DFT results

Au₂Ga₂Sn (101̄1) (space group P6₃/mmc) (top layer GaSn, then Au) was studied in r²SCAN, where its E_vac − E_F equals 4.34 eV. Within r²SCAN, a neutral Ag vacancy (V_Ag) in AgPdZr₂F₁₁ (space group C2/m) (in the silver-rich limit) is found to have an energy of formation with atoms fixed at their unrelaxed positions of 1.19 eV. Within r²SCAN, a neutral Si vacancy (V_Si) in ErPd₂Si (space group Pnma) (in the silicon-rich limit) is found to have a defect formation energy of 2.29 eV. Within r²SCAN, a neutral P vacancy in zinc-blende AlP (space group F-43m) (P-rich) is found to have a defect formation energy of 4.95 eV.